Within WC, NaSrSb (F-43m) is found to have a cell volume per atom of 36.1 A^3/atom.